Relaxed structures from a DFT study of Ag on Zn's site next to F on O's site in ZnO (P63mc)

They can include metastable forms, forms that only their symmetry keeps from distorting, and reference structures, such as a clean host or a free molecule. Many lattices were held, and may come from another functional. Learned potentials proposed many of the starting structures, and made any amorphous part.

A supercell with the defect (1 Ag, 1 F, 69 O and 69 Zn atoms, charge +1, net moment 1 μB), relaxed in HSE06:
140
Lattice="0 11.2078 -5.2115 8.0885 -8.4059 -5.2115 -8.0885 -8.4059 -5.2115" pbc="T T T"
O 0.001 -3.721 -13.659
O -0.005 -9.364 -13.641
Zn -0.031 -7.497 -13.032
Zn -1.607 -4.675 -13.039
Zn 1.623 -4.629 -13.024
Zn -3.223 -1.883 -13.046
Zn 0.003 -1.852 -13.022
Zn 3.239 -1.847 -13.009
O -0.007 -13.017 -11.059
O 1.62 -10.262 -11.05
O -3.23 -7.463 -11.056
O 0.002 -7.474 -11.065
O 3.22 -7.469 -11.092
O -1.6 -4.676 -11.063
O 1.618 -4.67 -11.055
O -3.215 -1.884 -11.066
F -4.659 0.819 -11.131
O -1.6 0.927 -11.059
O 1.61 0.921 -11.056
O 4.799 0.911 -11.053
O -1.624 -10.26 -11.046
O 0.002 -1.867 -11.047
O 3.222 -1.877 -11.038
Ag -6.836 2.08 -10.558
Zn -0.025 -14.856 -10.414
Zn -1.631 -12.121 -10.422
Zn 1.63 -12.127 -10.422
Zn 0.002 -9.338 -10.426
Zn -1.607 -6.537 -10.431
Zn 1.614 -6.537 -10.431
Zn -3.212 -3.761 -10.436
Zn 0.005 -3.733 -10.423
Zn 3.231 -3.738 -10.409
Zn -4.848 -1.12 -10.388
Zn 4.841 -0.953 -10.414
Zn -1.607 -0.939 -10.421
Zn 1.617 -0.938 -10.407
Zn 6.384 1.847 -10.418
Zn 0.023 1.866 -10.423
Zn 3.207 1.863 -10.416
Zn -3.081 1.958 -10.384
O 3.23 -9.336 -8.455
O -4.828 -6.514 -8.468
O -1.605 -6.529 -8.453
O 1.623 -6.539 -8.455
O -6.465 -3.734 -8.457
O -3.228 -3.718 -8.462
O -4.861 -0.927 -8.463
O -6.507 1.891 -8.452
O -3.249 1.867 -8.46
O 6.46 1.862 -8.451
O -1.623 4.653 -8.457
O 1.617 4.655 -8.454
O 4.862 4.661 -8.456
O -1.621 -12.136 -8.444
O 1.621 -12.141 -8.446
O -3.229 -9.324 -8.442
O 0.001 -9.336 -8.45
O 4.853 -6.549 -8.443
O 0.004 -3.727 -8.444
O 3.236 -3.732 -8.428
O 6.464 -3.745 -8.442
O -1.619 -0.929 -8.446
O 1.616 -0.934 -8.425
O 4.843 -0.941 -8.431
O -0.008 1.86 -8.445
O 3.223 1.863 -8.438
O -4.836 4.685 -8.427
Zn -4.871 0.941 -7.852
Zn -1.605 -10.272 -7.828
Zn 1.618 -10.273 -7.823
Zn 4.836 -10.273 -7.817
Zn 0.007 -7.47 -7.826
Zn 3.232 -7.476 -7.816
Zn -3.223 -7.447 -7.835
Zn -1.616 -4.661 -7.831
Zn 1.615 -4.674 -7.829
Zn 4.851 -4.682 -7.82
Zn -4.839 -4.649 -7.821
Zn -6.474 -1.878 -7.802
Zn -3.229 -1.861 -7.814
Zn -0.003 -1.865 -7.81
Zn 3.227 -1.869 -7.791
Zn 6.454 -1.883 -7.81
Zn -1.62 0.93 -7.809
Zn 1.609 0.932 -7.805
Zn 4.84 0.929 -7.821
Zn -3.234 3.739 -7.795
Zn -0.002 3.729 -7.827
Zn 3.241 3.734 -7.833
Zn -1.63 6.518 -7.816
Zn 1.606 6.515 -7.837
O -3.217 -7.454 -5.853
O -6.392 -7.191 -5.868
O -1.617 -4.659 -5.853
O -4.818 -4.598 -5.85
O 3.245 3.742 -5.854
O 1.613 6.513 -5.855
O -0.203 9.131 -5.869
O 0.006 -7.478 -5.846
O 3.245 -7.48 -5.838
O 6.505 -7.49 -5.835
O 1.619 -4.682 -5.848
O 4.861 -4.682 -5.838
O 0 -1.863 -5.821
O 3.224 -1.866 -5.789
O -3.233 -1.837 -5.846
O -1.626 0.939 -5.839
O 1.615 0.933 -5.818
O -3.258 3.709 -5.831
O -0.007 3.726 -5.848
O -1.666 6.471 -5.843
Zn 4.866 -6.553 -5.222
Zn -1.584 -6.513 -5.22
Zn 1.626 -6.547 -5.221
Zn -4.751 -6.431 -5.173
Zn 3.237 -3.764 -5.237
Zn -3.206 -3.692 -5.205
Zn 0.006 -3.744 -5.234
Zn -4.858 -0.921 -5.217
Zn -1.62 -0.922 -5.21
Zn 1.598 -0.923 -5.194
Zn 4.862 -0.914 -5.228
Zn -3.256 1.847 -5.208
Zn -0.012 1.867 -5.213
Zn 3.244 1.878 -5.234
Zn -1.64 4.62 -5.204
Zn 1.614 4.628 -5.22
Zn -0.04 7.329 -5.177
O -0.006 -3.771 -3.256
O 3.231 -3.755 -3.237
O -3.229 -3.732 -3.231
O -1.628 -0.934 -3.231
O 1.595 -0.922 -3.153
O -0.003 1.878 -3.234
Zn 3.245 -1.878 -2.807
Zn -0.051 -1.923 -2.638
Zn -1.614 0.934 -2.607
Zn 1.64 1.003 -2.638
Zn 0.002 3.75 -2.609
